Computed values

[DFT-r2SCAN] MgCo2AsP (Fmm2), Fmm2 order: formation energy from the elements = -0.4 eV/atom
[DFT-r2SCAN] Ta₅C₃Sb₂ (R3̄m, rhombohedral): DOS within ~0.2 eV of EF = 0.502 states/eV per atom